Simulation summary

## ClF3 adsorbed on germanium (100)-(2×1) terminated with one H per dimer atom, associative (non-dissociative) adsorption at 0.78 nm⁻²
r2SCAN+rVV10 results
remark: at best metastable, as a reacted form is lower in r2SCAN+rVV10
shortest bond from adsorbate Cl to surface H: 1.69 Å
largest change in Cl-F bond length on adsorption: 0.153 Å

## perovskite SrSnO3, (110) film at +2% biaxial strain, space group Pnma, pseudocubic axes a ≤ b
r2SCAN+rVV10 results
remark: not checked against measurements
lattice constant a: 4.044 Å
lattice constant b: 4.044 Å
lattice constant c: 4.118 Å
volume per formula unit: 67.29 Å³
mean bond angle at the anions that join octahedra: 157.8 degrees
largest deviation of a cell angle from 90°: 2.1 degrees

## CsCl-type IrAl
r2SCAN+rVV10 results
change in relaxed volume from rev-vdW-DF2's: -1.9 %

## gaseous LuS⁻, singlet, anion of: lutetium monosulfide
ωB97X-D3(BJ) results
Hirshfeld charge on the Lu atom: -0.20 e
Hirshfeld charge on the S atom: -0.80 e

## Σ5 (430)/(100)[001] asymmetric tilt grain boundary in fcc Ir
r2SCAN results
shortest Ir-Ir distance: 2.45 Å

## single gas-phase pair of neutral As and Nb atoms, lab energies for Nb on stationary As, classical scattering off the repulsive wall of the lowest electronic state found
scalar-relativistic r2SCAN results
remark: not checked against measurements
nuclear stopping cross section (at 224 eV): 498 eV Å²
nuclear stopping cross section (at 672 eV): 925 eV Å²
nuclear stopping cross section (at 2240 eV): 1640 eV Å²
nuclear stopping cross section (at 6720 eV): 2650 eV Å²

## tetragonal P42/nmc ZrO2 with Sc and Ta substituting 3.12% and 3.12% of the cations, respectively, fully relaxed, single Zr30ScTaO64 SQS
HSE06 on r2SCAN+rVV10 geometries results
remark: not checked against measurements
highest filled level relative to the polar Pca21 phase's (aligned at the anions): -0.19 eV
lowest empty level relative to the polar Pca21 phase's (aligned at the anions): 0.12 eV

## C-on-B substitutional defect paired with a neighbouring H adatom in unsupported monolayer h-BN
r2SCAN+rVV10 + spin-orbit coupling results
remark: one charge is never the lowest in HSE06 (negative U); the conduction band edge is a weakly bound state; such values missed their lab check
transition level below conduction band (+1/0): 6.21 eV

## wurtzite-type AlN with zinc substituted on 16.7% and titanium on 16.7% of the cation sites, stress-free, one Al32Zn8Ti8N48 SQS, homogeneous ferroelectric reversal along the path through the layered-hexagonal nonpolar reference
LDA results
remark: the same calculation in r2SCAN+rVV10 missed its lab check; real films switch at far lower fields
intrinsic coercive field from the path's steepest slope (forward): 17.3 MV/cm
intrinsic coercive field from the path's steepest slope (backward): 17.0 MV/cm

## product complex of the gas-phase silylation Ni(CH2CHCH2)Cp + Si2H6 → Ni(SiH3)Cp + SiH3CH2CHCH2, singlet spin state
ωB97X-D3(BJ) results
Si-C distance (bond that the reaction forms): 1.88 Å
Si-C Mayer bond order (bond that the reaction forms): 1.03

## gas-phase dissociation MoCp2(OH)2 → MoCp(OH)2 + Cp
ωB97M-V//ωB97X-D3(BJ) results
remark: not checked against measurements; a ground state's spin is unsure
bond dissociation energy at 0 K: 2.32 eV

## a shorted capacitor of polar (Pca21) HfO2 (111) between Si-ended CoSi2(111) electrodes, 6 cation planes thick, fluorite-type CoSi2 strained to fit the film, abrupt single-domain model, polarization counted from cubic fluorite
PBEsol with a finer k-mesh on r2SCAN+rVV10 geometries results
remark: the same calculation in r2SCAN+rVV10 missed its lab check; the electrode is strained by up to 5.3%; includes any change in the interface's bonding
change in the electron barrier on polarization switching (pointing away from the electrode minus toward it): -0.26 eV